First-principles data

With r2SCAN+rVV10, we obtain for N2H4 on suspended monolayer hexagonal BN (coverage 0.74 per nm², intact) (remark: not checked against measurements) an adsorption energy (negative if bound) of -0.24 eV.
Calculations on Cr on a lattice site (Cr_Si) in diamond cubic Si (No. 227) (neutral, 2 unpaired electrons, 1e20 defects/cm³) with r2SCAN + T-matrix and Boltzmann transport (remark: this method missed its lab check; leaves out scattering by the defect's spin or reorientation) yield a mean phonon-defect scattering rate (1 THz) of 0.17 ns⁻¹, a mean phonon-defect scattering rate (1.5 THz) of 1.0 ns⁻¹, a mean phonon-defect scattering rate (2 THz) of 4.4 ns⁻¹, a mean phonon-defect scattering rate (3 THz) of 260 ns⁻¹, a mean phonon-defect scattering rate (4 THz) of 150 ns⁻¹ and a mean phonon-defect scattering rate (6 THz) of 110 ns⁻¹.
Calculations on initially bare β-Si3N4(10-10), after adsorbing 4.5 HCl per nm² (1.32 nm² cell) with rev-vdW-DF2//r2SCAN+rVV10 (remark: a rebuilt layer, which a real surface needn't reach) yield a shift of the vacuum level from the unmodified surface (against the potential deep in the slab) of -0.56 eV.
Calculations on an O atom (bonded to 4 In at 2.05 to 2.32 Å) in amorphous In-Ga-Zn oxide (In:Ga:Zn = 3:1:1) (defect-free, quenched sample 1) with LAK on r2SCAN geometries (remark: such values missed their lab check; a learned potential made the glass) yield a quadrupole coupling C_Q of ¹⁷O of 1.21 MHz.
With r2SCAN meta-GGA, we obtain for vacancy-compensated Ba-doped Pca2₁ ZrO2, Ba on 3.12% of cation sites and vacancies on 1.56% of O sites ((001) film at -1% biaxial strain, one quasi-random Zr31BaO63 cell, uniform polarization reversal with oxygen crossing the cation planes, through Pbcm) (remark: the same calculation in r2SCAN+rVV10 missed its lab check; real films switch at far lower fields) an intrinsic coercive field from the path's steepest slope (forward) of 16.7 MV/cm and an intrinsic coercive field from the path's steepest slope (backward) of 15.3 MV/cm.
Calculations on a 6-atom W cluster on monolayer WS2 (lowest form found, unreacted with the surface) with DFT (PBEsol) (remark: the same calculation in r2SCAN+rVV10 missed its lab check) yield a binding energy per atom against isolated adatoms (positive if bound) of 4.09 eV, an energy per atom relative to the bulk metal of 3.18 eV and a binding energy per atom against free atoms (positive if bound) of 5.96 eV.
Calculations on the gas-phase dissociative electron attachment e⁻ + MoF5Cl → MoF4Cl + F⁻ with r2SCAN-D4//ωB97X-D3(BJ) (remark: not checked against measurements) yield a thermochemical threshold energy at 0 K of 0.58 eV.
Calculations on a Hf-for-Al substitution (Hf_Al) in alpha-Al2O3 (net spin 0 μB at charge +1 and 1 μB at charge 0) with HSE06 hybrid DFT yield a mass-weighted displacement ΔQ between the charge states (+1/0) of 1.17 amu^½ Å and a largest displacement of an atom between the charge states (+1/0) of 0.08 Å.
With r2SCAN on r2SCAN+rVV10 geometries, we obtain for a C atom (in C6H15HfN2; bonded to 3 H and C; 4.1 Å above the adsorbate-free surface's top heavy atom) of the adsorbed product of the step O-Hf(NEtMe)3* → O-Hf(NEtMe)(NMeCHMe)* + HNEtMe (earlier: Hf(NEtMe)4 binds at O-H and loses NEtMe as HNEtMe) on α-cristobalite SiO2(101) surface with 4.9 single silanol groups per nm² (coverage 0.61 per nm²) (remark: the product may have lower forms) a Bader charge of C (ground state) of -0.02 e, a Bader charge of C (with the core hole, counting its charge) of -1.11 e and an adsorbate's gain of Bader electrons with the core hole (which overstates the charge transfer) of 0.10.
Calculations on an isolated neutral Pt–Bi atom pair (lowest electronic state found, relative to the separate atoms) with scalar-relativistic CCSD(T) (remark: not checked against measurements) yield an interaction energy (0.45 Å apart) of 8363.0 eV, an interaction energy (0.9 Å apart) of 636.4 eV, an interaction energy (1 Å apart) of 401.1 eV and an interaction energy (1.1 Å apart) of 257.4 eV.
With LAK on r2SCAN geometries, we obtain for an O atom (bonded to 2 In and 2 Zn; 2.46 Å from the defect) at an O vacancy holding two H (charge 0; as two H on metals; the missing O was bonded to 1 In and 3 Zn; nearest metals Zn at 1.9 Å, In at 2.0 Å, Zn at 2.1 Å, Zn at 2.9 Å and Zn at 3.1 Å) in amorphous InGaZnO4 with a low mass density of 4.75 g cm⁻³ (remark: such values missed their lab check; a learned potential made the glass) a quadrupole coupling C_Q of ¹⁷O of -2.10 MHz.
With r2SCAN+rVV10//rev-vdW-DF2, we obtain for cyclo-[CH(SiCl)CHCHCHCH] on Si-terminated NiSi2(111) (remark: the same calculation in rev-vdW-DF2 missed its lab check) a formation energy (against HCl(g), SiH4(g), CH4(g) and H2(g)) of 4.60 eV.
With ωB97M-V//ωB97X-D3(BJ), we obtain for the metathesis reaction GeCl4 + Zn(C2H5)2 → GeCl3CH2CH3 + Zn(C2H5)Cl in the gas phase a Eckart tunneling factor at the highest transition state (100 °C) of 1, a Eckart tunneling factor at the highest transition state (200 °C) of 1, a Eckart tunneling factor at the highest transition state (300 °C) of 1 and a Eckart tunneling factor at the highest transition state (400 °C) of 1.
With RPBE//rev-vdW-DF2, we obtain for the reaction Ru(EtCp)* → Ru(cyclo[C(CHCH3)CHCHCHCH])* + H* on Al-terminated RuAl(100) an activation barrier from the adsorbed reactant of 1.30 eV.
With optB88-vdW//rev-vdW-DF2, we obtain for the reaction cyclo[C(CH)CHCHCHCH]* → cyclo[C(C)CHCHCHCH]* + H* on Rh(211) (remark: the same calculation in rev-vdW-DF2 missed its lab check) an activation barrier from the adsorbed reactant of 0.26 eV.
Calculations on B on Si's site next to interstitial C in 4H-SiC (P63mc) (4H polytype, charge 0, spin 1/2, on the hexagonal site of Si, about Cs symmetry, nucleus: C with 1 C at 1.52 Å and 3 Si at 1.84 to 1.94 Å, 1.52 Å from the atom with the most spin) with r2SCAN on HSE06 geometries yield a net spin on the atom (in its Voronoi cell) of 0.003 electrons.
With r2SCAN+rVV10, we obtain for a (0001)-cut slab of B4 (wurtzite, P63mc) GaN with 6 cationic layers and vacuum on both sides (bare) (remark: not checked against measurements; unsure, as the film's gap is nearly or fully closed in r2SCAN+rVV10) a vacuum level at the polarization's positive face minus that at its negative face of -2.36 eV.
With r2SCAN+rVV10//rev-vdW-DF2, we obtain for CH3C-covered Al/Sc-terminated Al3Sc(111) (1.16 nm² cell) (remark: not checked against measurements; the surface itself rearranges) a mean formation energy per adsorbate (5.2 per nm², against CH4(g) and H2(g)) of 2.13 eV, a mean formation energy per adsorbate (6.0 per nm², against CH4(g) and H2(g)) of 2.14 eV, a mean formation energy per adsorbate (8.6 per nm², against CH4(g) and H2(g)) of 2.35 eV and a mean formation energy per adsorbate (9.5 per nm², against CH4(g) and H2(g)) of 2.39 eV.
With HSE06-D3(BJ)//r2SCAN+rVV10, we obtain for the reaction Sc(CH3)2* + F* + Al(CH3)3(g) → Sc(CH3)3* + AlF(CH3)2(g) at a top Sc atom (originally bonded to 6 F) on ScF3(100) (6-fold coordinated site) (1.62 nm² cell) (remark: not checked against measurements) a reaction energy of the ligand's uptake of 0.92 eV.
With rev-vdW-DF2, we obtain for Ga in place of one Si atom in the top plane of the Si-terminated NbSi2(10-12) surface a height of Ga above the clean surface's top atoms of 0.18 Å, a displacement of Ga from the lattice site of 0.19 Å, a distance from Ga to the nearest Si of 2.60 Å, a distance from Ga to the nearest Nb of 2.76 Å, a Bader charge of Ga of -0.15 e and a largest displacement of a host atom of 0.06 Å.
With DFT (PBEsol), we obtain for wurtzite GaN with Gd on 33.3% of the cation sites ((0001) film at -2% biaxial strain, one quasi-random Ga32Gd16N48 cell) (remark: not checked against measurements) a longitudinal sound speed along c at open circuit of 5.89 km/s.
Calculations on the gas-phase reaction Co(dmamp)2 → Co(dmamp) + dmamp (dmamp: 1-dimethylamino-2-methyl-2-propoxo) with a collision-limit estimate on ωB97M(2)//PBE0-D3(BJ) (remark: not checked against measurements; far from the other functionals) yield a log10 of an upper bound on the high-pressure rate constant in s⁻¹ (200 °C) of -34.2, a log10 of an upper bound on the high-pressure rate constant in s⁻¹ (300 °C) of -24.2 and a log10 of an upper bound on the high-pressure rate constant in s⁻¹ (400 °C) of -17.3.
With r2SCAN+rVV10, we obtain for the reaction O-H* + GeH4 → O-GeH3* + H2 on amorphous Si2N2O slab bearing NH2 (1.7 nm⁻²), OH (3.4 nm⁻²) and NH (3.4 nm⁻²) (1.18 nm² cell) (remark: not checked against measurements; its edge-sharing tetrahedra may be unusually reactive; one patch of a glass that a learned potential made; the slab has a lower form) a reaction energy (from the separated reactants to the adsorbed products) of -0.21 eV, a reaction energy (from the separated reactants to the separated products) of -0.15 eV and a desorption energy of the gaseous product of 0.06 eV.
Calculations on chlorine interstitial (Cl_i) in a-In-Ga-Zn-O with In:Ga:Zn = 1:2:1 (at a site where it rests at charge -1 as a chloride ion, with Cl bonded to Zn at 2.27 Å, Zn at 2.67 Å, Fermi level at the conduction band minimum, against ½Cl2) with HSE06 (relaxed in HSE06) (remark: a learned potential made the glass; not checked against measurements; one site in one model) yield a formation energy (charge -1) of -0.58 eV.